DFT results

formula, symmetry, theory, highest lattice vibrational frequency [cm⁻¹], zone-center wavenumber νLO of the highest longitudinal mode [cm⁻¹], average phonon frequency ⟨ω⟩ [cm⁻¹], θD (from mean phonon frequency) [K], max. phononic bandgap width [cm⁻¹], zero-point energy [meV/atom]
ZnBeSi2N4, #82, DFT-r2SCAN, 1045, 1045, 558, 1071, 35, 103.9